Calculated properties

With r2SCAN+rVV10, we obtain for an F atom (bonded to Pt of the surface; one of 2 alike) of reacted XeF2 (split into Xe (on Pt) and 2 × F (on Pt)) on Pt(111) (clean surface) (θ = 0.94 nm⁻²) (remark: other products may be lower) an adsorbate–substrate bond distance d(F–Pt) of 1.95 Å and a z coordinate relative to the highest non-hydrogen atom of the slab without adsorbate of 2.0 Å.